r²SCAN+rVV10 gives amorphous Si52N23H18B7 at 2.011 g/cm³ (remark: a learned potential made the glass) a harmonic vibrational heat capacity per unit mass at 100 K of 0.277 kJ/(kg K), a harmonic vibrational heat capacity per unit mass at 150 K of 0.452 kJ/(kg K), a harmonic vibrational heat capacity per unit mass at 200 K of 0.597 kJ/(kg K), a harmonic vibrational heat capacity per unit mass at 250 K of 0.714 kJ/(kg K), a harmonic vibrational heat capacity per unit mass at room temperature of 0.807 kJ/(kg K) and a harmonic vibrational heat capacity per unit mass at 400 K of 0.941 kJ/(kg K). r²SCAN+rVV10 predicts that amorphous As47Se53 (remark: a learned potential made the glass) has a harmonic vibrational heat capacity per unit mass at 500 K of 0.317 kJ/(kg K) and a harmonic vibrational heat capacity per unit mass at 600 K of 0.319 kJ/(kg K). r²SCAN gives amorphous Co72Ta11Fe10Zr7 (remark: a learned potential made the glass; some cells are partly ordered) a harmonic vibrational heat capacity per unit mass at 100 K of 0.197 kJ/(kg K), a harmonic vibrational heat capacity per unit mass at 150 K of 0.257 kJ/(kg K), a harmonic vibrational heat capacity per unit mass at 200 K of 0.287 kJ/(kg K), a harmonic vibrational heat capacity per unit mass at 250 K of 0.303 kJ/(kg K), a harmonic vibrational heat capacity per unit mass at room temperature of 0.312 kJ/(kg K) and a harmonic vibrational heat capacity per unit mass at 400 K of 0.322 kJ/(kg K). r²SCAN+rVV10 predicts that a-Si-Al-Mg-B-O-N (cation ratio Si:Al:Mg:B = 61:15:13:11, N/(N+O) = 0.61) (remark: a learned potential made the glass) has a harmonic vibrational heat capacity per unit mass at 100 K of 0.211 kJ/(kg K), a harmonic vibrational heat capacity per unit mass at 150 K of 0.374 kJ/(kg K), a harmonic vibrational heat capacity per unit mass at 200 K of 0.519 kJ/(kg K), a harmonic vibrational heat capacity per unit mass at 250 K of 0.643 kJ/(kg K), a harmonic vibrational heat capacity per unit mass at room temperature of 0.747 kJ/(kg K) and a harmonic vibrational heat capacity per unit mass at 400 K of 0.902 kJ/(kg K).